Relaxed structures from a DFT study of interstitial H at the P core of the perfect 60° dislocation in InP (F-43m)

They can include metastable forms and reference structures, such as a clean host or a free molecule. Learned potentials proposed many of the starting structures, and made any amorphous part.

The host after the guest has left (288 In and 288 P atoms), relaxed in r2SCAN:
576
Lattice="19.6787 -20.5315 -0.9592 23.5939 20.5315 0.4259 0 0 16.707" pbc="T T T"
P 23.937 -3.853 -0.057
In 19.059 -2.98 -0.055
In 26.347 -2.996 -0.053
P 16.717 -3.883 0.04
P 21.715 -7.261 0.123
P 29.093 -7.193 0.138
In 24.12 -6.414 0.091
P 31.577 -3.573 0.091
P 21.521 -17.539 0.198
In 23.979 -16.663 0.188
P 24.142 -14.095 0.214
In 26.587 -13.262 0.22
P 26.646 -10.675 0.188
In 21.781 -9.822 0.195
In 29.08 -9.807 0.217
In 16.91 -6.423 0.207
In 31.52 -6.229 0.191
In 16.814 -16.689 0.26
P 16.956 -14.136 0.329
In 19.349 -13.246 0.253
P 19.382 -10.689 0.255
In 14.635 -9.875 0.397
P 14.566 -7.351 0.41
In 12.047 -3.201 0.431
In 34.204 -2.897 0.404
P 12.249 -10.722 0.523
In 9.824 -6.643 0.627
P 42.144 -0.473 0.573
In 37.474 0.431 0.607
P 35.002 -0.421 0.688
P 7.406 -7.349 0.751
P 9.76 -4.156 0.784
P 38.007 2.95 0.761
In 5.358 -2.933 0.924
In 33.454 4.058 0.934
In 35.863 7.295 0.88
P 33.446 6.563 0.993
P 6.096 -0.448 1.109
In 1.324 0.459 1.089
P 31.096 3.176 1.062
In 31.016 10.669 1.096
In 8.635 0.408 1.156
P 9.233 2.921 1.19
In 28.663 7.342 1.168
P 28.618 9.865 1.198
In 11.804 3.662 1.324
P 11.778 6.285 1.268
P 26.314 6.414 1.298
In 14.202 7.216 1.325
P 14.213 9.829 1.257
P 21.49 9.808 1.337
In 16.651 10.671 1.323
In 23.888 10.687 1.3
P 23.954 13.244 1.337
P 16.728 13.254 1.323
In 26.348 14.148 1.288
In 26.451 3.871 1.353
P 19.121 6.387 1.381
In 21.525 7.247 1.366
In 19.175 14.088 1.361
P 19.402 16.651 1.427
P 26.544 16.699 1.385
In 21.861 17.54 1.428
P 14.935 -0.543 1.536
P 16.866 2.954 1.454
P 24.111 2.952 1.467
In 19.274 3.822 1.475
In 17.286 0.405 1.646
P 22.169 -0.47 1.731
P 29.324 -0.425 1.713
In 24.531 0.421 1.714
In 22.669 -2.996 2.008
In 31.426 0.852 2.018
P 20.289 -3.857 2.051
P 27.682 -3.808 2.071
In 15.499 -3.023 2.104
In 30.122 -2.9 2.118
P 25.377 -7.248 2.191
In 20.493 -6.408 2.208
In 27.799 -6.386 2.21
P 17.941 -17.578 2.339
In 20.359 -16.664 2.291
P 20.527 -14.105 2.336
In 22.944 -13.236 2.303
P 22.994 -10.671 2.285
P 30.28 -10.718 2.322
In 18.195 -9.828 2.349
In 25.415 -9.823 2.269
P 18.115 -7.281 2.295
P 32.732 -7.164 2.304
In 15.813 -13.25 2.431
In 35.205 -6.393 2.449
P 15.818 -10.714 2.474
In 13.366 -6.496 2.5
P 13.219 -3.971 2.522
P 35.392 -3.814 2.5
In 11.056 -9.92 2.629
In 37.909 -2.998 2.559
P 11.018 -7.413 2.7
P 38.565 -0.491 2.688
In 41.018 0.426 2.664
In 34.051 0.676 2.818
In 6.29 -6.448 2.858
In 8.781 -3.19 2.91
In 36.955 3.914 2.863
P 6.376 -3.911 2.99
P 34.562 3.156 3
P 37.018 6.439 2.954
In 32.264 7.367 3.099
P 9.583 -0.752 3.239
P 2.464 -0.434 3.168
In 4.941 0.456 3.188
P 5.487 2.99 3.233
In 29.921 4.042 3.164
P 29.873 6.549 3.243
P 32.223 9.878 3.168
In 7.993 3.805 3.271
P 8.107 6.388 3.277
In 10.568 7.197 3.346
In 13.008 10.744 3.332
In 27.449 10.72 3.3
P 13.152 2.845 3.415
P 27.651 3.005 3.447
P 15.459 6.372 3.429
In 25.118 7.275 3.391
P 17.866 9.808 3.416
P 25.071 9.825 3.382
In 20.287 10.662 3.427
P 20.366 13.227 3.446
P 27.485 13.258 3.362
In 22.782 14.107 3.433
In 13.615 0.269 3.528
In 15.568 3.786 3.513
In 22.901 3.835 3.543
P 22.74 6.39 3.457
In 17.882 7.232 3.462
P 23.008 16.663 3.508
In 25.428 17.586 3.482
P 20.522 2.961 3.582
P 18.551 -0.463 3.779
P 25.765 -0.477 3.837
In 20.924 0.418 3.784
In 28.082 0.494 3.764
P 23.938 -3.853 4.122
In 19.054 -2.983 4.117
In 26.348 -2.995 4.125
P 16.709 -3.884 4.218
P 21.717 -7.262 4.303
P 29.093 -7.191 4.316
In 24.121 -6.414 4.27
P 31.577 -3.572 4.268
P 21.521 -17.539 4.372
In 16.814 -16.689 4.438
In 23.978 -16.661 4.363
P 24.141 -14.094 4.39
In 26.584 -13.255 4.401
In 19.35 -13.246 4.432
P 19.384 -10.69 4.434
P 26.646 -10.669 4.366
In 21.782 -9.822 4.374
In 29.08 -9.803 4.398
In 16.91 -6.424 4.382
In 31.52 -6.228 4.369
P 11.453 -0.648 4.417
P 16.957 -14.136 4.509
In 14.629 -9.856 4.568
P 14.555 -7.326 4.579
In 12.07 -3.104 4.642
In 34.204 -2.897 4.581
P 12.25 -10.72 4.703
P 42.142 -0.474 4.743
In 9.831 -6.628 4.808
In 37.474 0.432 4.784
P 7.414 -7.338 4.93
P 35.002 -0.42 4.866
P 38.007 2.951 4.939
P 9.807 -4.139 4.97
In 5.354 -2.94 5.094
In 33.455 4.06 5.111
In 35.865 7.297 5.058
P 31.097 3.177 5.24
P 33.447 6.565 5.171
P 6.05 -0.455 5.287
In 8.584 0.384 5.279
In 1.321 0.461 5.254
In 28.665 7.347 5.345
In 31.021 10.678 5.273
P 9.221 2.898 5.355
P 11.778 6.255 5.44
P 14.211 9.824 5.434
P 28.623 9.87 5.375
In 11.802 3.609 5.475
In 26.452 3.873 5.53
P 26.316 6.417 5.475
In 14.193 7.208 5.502
In 21.525 7.246 5.544
P 21.49 9.808 5.514
In 16.648 10.668 5.5
In 23.888 10.687 5.477
P 23.953 13.243 5.514
P 16.727 13.252 5.5
In 19.174 14.087 5.537
In 26.347 14.145 5.463
P 16.866 2.954 5.631
P 24.112 2.954 5.644
P 19.121 6.386 5.559
P 19.4 16.649 5.603
P 26.542 16.695 5.557
In 21.858 17.539 5.602
P 14.943 -0.551 5.708
In 19.272 3.822 5.653
In 17.285 0.406 5.83
P 22.168 -0.469 5.907
P 29.325 -0.424 5.891
In 24.531 0.421 5.89
P 20.282 -3.855 6.226
P 27.684 -3.808 6.249
In 22.665 -2.996 6.184
In 31.427 0.854 6.197
In 15.506 -3.019 6.297
In 30.123 -2.899 6.296
In 25.417 -9.823 6.449
P 25.379 -7.248 6.37
In 20.49 -6.407 6.384
In 27.8 -6.385 6.388
P 17.944 -17.582 6.514
In 20.362 -16.666 6.467
P 20.529 -14.108 6.512
In 22.946 -13.238 6.481
P 22.997 -10.672 6.462
P 30.28 -10.728 6.497
In 18.193 -9.826 6.526
P 18.111 -7.279 6.472
P 32.731 -7.166 6.48
In 15.811 -13.239 6.606
P 15.811 -10.701 6.647
In 35.203 -6.394 6.626
In 13.368 -6.486 6.684
P 13.225 -3.965 6.713
P 35.391 -3.816 6.676
In 37.908 -2.999 6.735
In 11.056 -9.916 6.808
In 41.021 0.422 6.839
P 11.02 -7.409 6.879
P 38.567 -0.494 6.863
In 6.288 -6.449 7.037
In 34.053 0.677 6.997
In 36.956 3.917 7.041
In 8.774 -3.181 7.082
P 37.018 6.443 7.134
P 6.373 -3.915 7.161
P 34.563 3.158 7.178
P 2.435 -0.435 7.341
In 29.922 4.043 7.34
In 32.265 7.37 7.275
P 32.224 9.881 7.346
P 9.533 -0.739 7.392
In 4.9 0.46 7.358
P 5.481 2.988 7.407
In 7.991 3.798 7.437
P 8.106 6.382 7.449
P 29.874 6.551 7.419
In 10.572 7.182 7.516
In 13.006 10.741 7.508
In 27.449 10.72 7.477
P 27.483 13.257 7.539
P 13.143 2.835 7.584
P 27.651 3.006 7.624
P 15.455 6.365 7.605
P 22.74 6.39 7.634
In 17.877 7.229 7.638
In 25.118 7.275 7.567
P 17.864 9.805 7.593
P 25.072 9.824 7.559
In 20.284 10.66 7.603
P 20.363 13.225 7.622
In 22.78 14.105 7.609
In 13.564 0.253 7.671
In 15.559 3.778 7.688
In 22.901 3.836 7.721
P 23.004 16.662 7.683
In 25.424 17.582 7.654
P 20.522 2.962 7.76
In 28.081 0.495 7.94
P 18.553 -0.461 7.958
P 25.765 -0.476 8.013
In 20.924 0.419 7.962
P 23.937 -3.852 8.297
In 19.053 -2.981 8.297
In 26.347 -2.994 8.301
In 24.121 -6.413 8.446
P 16.71 -3.883 8.407
P 31.578 -3.573 8.445
P 21.52 -17.541 8.55
In 23.978 -16.665 8.54
P 26.647 -10.677 8.544
In 21.783 -9.823 8.549
P 21.717 -7.262 8.477
P 29.094 -7.196 8.493
In 31.52 -6.23 8.545
In 16.817 -16.694 8.611
P 24.142 -14.097 8.568
In 26.588 -13.265 8.578
In 19.352 -13.248 8.607
P 19.385 -10.691 8.608
In 29.081 -9.81 8.573
In 16.908 -6.422 8.562
P 11.396 -0.64 8.582
P 16.96 -14.142 8.676
In 14.626 -9.847 8.747
P 14.55 -7.317 8.764
In 12.061 -3.087 8.831
In 34.205 -2.898 8.758
P 12.248 -10.713 8.884
P 42.136 -0.475 8.923
In 9.829 -6.626 8.986
P 35.006 -0.422 9.042
In 37.479 0.429 8.96
P 7.412 -7.339 9.108
P 9.801 -4.14 9.139
P 38.009 2.948 9.114
In 35.864 7.302 9.237
In 5.346 -2.945 9.264
In 33.455 4.062 9.288
P 33.447 6.567 9.348
In 8.512 0.381 9.416
In 1.313 0.46 9.437
P 31.097 3.179 9.416
P 5.999 -0.453 9.451
P 9.207 2.888 9.523
In 28.665 7.347 9.522
In 31.021 10.678 9.451
In 11.792 3.591 9.646
P 11.775 6.243 9.615
P 14.209 9.82 9.61
P 28.623 9.87 9.552
In 26.344 14.143 9.64
In 26.452 3.873 9.707
P 19.119 6.384 9.735
P 26.316 6.417 9.652
In 14.188 7.203 9.676
In 21.522 7.245 9.72
P 21.488 9.806 9.69
In 16.645 10.666 9.676
In 23.886 10.685 9.653
P 16.725 13.25 9.676
P 23.95 13.241 9.69
In 19.172 14.086 9.713
P 26.535 16.691 9.731
P 16.86 2.951 9.807
P 24.112 2.954 9.821
In 19.266 3.819 9.829
P 19.397 16.648 9.779
In 21.855 17.538 9.779
P 14.924 -0.551 9.874
In 17.267 0.399 10.001
P 22.169 -0.468 10.085
P 29.325 -0.424 10.067
In 24.531 0.422 10.068
P 20.287 -3.855 10.402
P 27.682 -3.809 10.425
In 22.667 -2.995 10.36
In 31.427 0.854 10.37
P 25.377 -7.25 10.546
In 15.481 -3.015 10.474
In 30.122 -2.9 10.471
In 20.362 -16.668 10.646
P 22.995 -10.673 10.639
In 25.416 -9.825 10.624
P 18.115 -7.28 10.647
In 20.492 -6.407 10.559
In 27.799 -6.387 10.563
P 17.943 -17.58 10.692
P 20.529 -14.109 10.69
In 22.945 -13.24 10.658
P 30.28 -10.733 10.674
In 18.196 -9.827 10.701
P 32.731 -7.168 10.657
In 15.816 -13.255 10.774
P 15.821 -10.721 10.806
In 35.203 -6.395 10.803
In 13.358 -6.453 10.862
P 13.195 -3.934 10.925
P 35.392 -3.816 10.854
In 37.91 -3 10.914
In 11.055 -9.903 10.99
P 38.569 -0.494 11.043
In 41.023 0.422 11.022
P 11.016 -7.395 11.065
In 6.286 -6.448 11.214
In 8.769 -3.176 11.246
In 34.053 0.675 11.17
In 36.956 3.913 11.215
P 6.368 -3.916 11.333
P 37.019 6.438 11.307
P 34.563 3.156 11.353
P 9.474 -0.72 11.512
P 2.432 -0.437 11.523
In 4.897 0.457 11.546
In 29.922 4.044 11.517
In 32.265 7.373 11.452
P 32.225 9.884 11.523
P 5.478 2.984 11.586
In 7.992 3.779 11.614
P 8.108 6.369 11.629
P 29.874 6.552 11.596
In 10.571 7.175 11.689
In 25.117 7.274 11.744
P 25.07 9.823 11.735
In 13.006 10.738 11.684
In 27.448 10.719 11.653
P 27.482 13.255 11.715
P 13.144 2.834 11.763
P 27.651 3.006 11.8
P 15.455 6.368 11.78
P 22.739 6.389 11.811
In 17.877 7.23 11.814
P 17.863 9.806 11.769
In 20.283 10.66 11.779
P 20.362 13.225 11.799
In 22.778 14.104 11.786
In 25.419 17.581 11.829
In 13.574 0.248 11.867
P 20.519 2.961 11.936
In 15.555 3.781 11.863
In 22.898 3.835 11.897
P 23 16.661 11.86
P 18.549 -0.462 12.129
In 20.92 0.419 12.138
In 28.082 0.495 12.117
P 25.765 -0.476 12.19
P 23.937 -3.853 12.473
In 19.052 -2.98 12.468
In 26.347 -2.995 12.477
In 24.12 -6.414 12.622
P 16.71 -3.88 12.576
P 31.577 -3.574 12.621
P 21.521 -17.541 12.73
In 23.98 -16.666 12.719
P 24.142 -14.098 12.746
P 26.646 -10.678 12.719
In 21.782 -9.822 12.726
In 29.08 -9.809 12.746
P 21.715 -7.261 12.654
P 29.093 -7.195 12.668
In 16.91 -6.42 12.736
In 31.519 -6.23 12.721
P 11.342 -0.611 12.679
In 16.815 -16.691 12.79
In 26.588 -13.267 12.751
In 19.35 -13.247 12.784
P 19.383 -10.691 12.786
P 16.957 -14.138 12.857
In 14.637 -9.886 12.903
P 14.572 -7.366 12.894
In 34.204 -2.897 12.934
P 12.249 -10.724 13.055
In 12.036 -3.037 13.088
P 42.144 -0.475 13.105
In 37.476 0.43 13.138
In 9.832 -6.595 13.173
P 35.003 -0.421 13.218
P 7.418 -7.332 13.285
P 9.774 -4.103 13.335
P 38.008 2.949 13.291
In 5.338 -2.942 13.433
In 35.862 7.294 13.41
In 33.454 4.057 13.463
P 33.445 6.562 13.523
P 6.017 -0.46 13.63
In 8.559 0.336 13.625
In 1.325 0.457 13.625
P 31.096 3.175 13.592
In 31.023 10.684 13.627
P 9.207 2.864 13.706
In 28.665 7.349 13.698
P 28.624 9.872 13.729
In 11.778 3.587 13.812
P 11.776 6.24 13.793
P 26.317 6.417 13.828
P 14.209 9.819 13.787
In 23.884 10.684 13.829
In 26.341 14.142 13.814
In 26.452 3.873 13.883
P 19.118 6.384 13.911
In 14.189 7.202 13.851
In 21.522 7.244 13.896
P 21.487 9.805 13.866
In 16.646 10.666 13.852
P 23.948 13.24 13.866
P 16.726 13.25 13.854
In 19.173 14.086 13.891
P 26.529 16.69 13.906
P 16.859 2.947 13.98
P 24.112 2.954 13.997
In 19.264 3.818 14.005
P 19.401 16.649 13.958
In 21.86 17.538 13.96
P 14.911 -0.526 14.106
P 29.324 -0.426 14.244
In 17.265 0.389 14.175
In 24.53 0.421 14.243
P 22.167 -0.468 14.26
In 22.665 -2.995 14.536
In 31.426 0.851 14.548
P 20.284 -3.854 14.578
P 27.682 -3.809 14.601
In 15.49 -3.005 14.644
In 30.122 -2.901 14.648
P 25.377 -7.25 14.722
In 20.49 -6.405 14.737
In 27.799 -6.387 14.739
In 20.361 -16.666 14.823
In 22.944 -13.238 14.833
P 22.995 -10.672 14.815
P 30.28 -10.727 14.849
In 25.416 -9.824 14.799
P 18.112 -7.28 14.824
P 32.732 -7.166 14.833
P 17.942 -17.579 14.87
P 20.527 -14.107 14.867
In 18.192 -9.827 14.878
In 15.813 -13.247 14.957
P 15.814 -10.711 14.994
In 13.406 -6.574 15.007
In 35.204 -6.394 14.979
P 13.269 -4.081 15.04
P 35.392 -3.815 15.03
In 37.91 -2.999 15.091
In 11.049 -9.921 15.158
P 11.026 -7.416 15.229
P 38.567 -0.493 15.219
In 41.021 0.424 15.198
In 34.052 0.675 15.348
In 6.276 -6.461 15.389
In 8.71 -3.185 15.444
In 36.956 3.914 15.392
P 6.322 -3.928 15.515
P 34.563 3.156 15.53
P 37.018 6.439 15.484
In 32.262 7.364 15.628
P 2.459 -0.436 15.709
In 4.934 0.453 15.731
In 29.92 4.04 15.693
P 32.219 9.875 15.698
P 11.582 -1.135 15.782
P 9.461 -0.739 15.776
P 5.485 2.986 15.767
In 7.997 3.783 15.785
P 8.108 6.371 15.805
P 29.871 6.547 15.773
In 27.444 10.715 15.829
In 10.568 7.185 15.859
In 25.116 7.273 15.92
P 17.865 9.806 15.946
P 25.067 9.821 15.911
In 13.007 10.741 15.859
P 27.472 13.25 15.891
P 13.127 2.879 15.966
P 27.65 3.004 15.977
In 15.571 3.784 16.042
P 15.456 6.369 15.958
P 22.738 6.389 15.987
In 17.88 7.231 15.99
In 20.286 10.661 15.956
P 20.365 13.226 15.976
In 22.782 14.106 15.964
P 23.01 16.663 16.04
In 25.433 17.583 16.012
In 13.589 0.349 16.132
P 20.521 2.961 16.111
In 22.9 3.834 16.073
P 18.554 -0.463 16.307
In 20.924 0.419 16.315
In 28.08 0.493 16.294
P 25.764 -0.477 16.366
